Calculated properties

Calculations on titanium-site tin (14-fold site) in tetragonal titanium indium nitride Ti6In2N [P4/mmm] (4.17% Sn) with HSE06 hybrid DFT yield a DOS within ~0.4 eV of E_F of 0.764 states/eV per atom.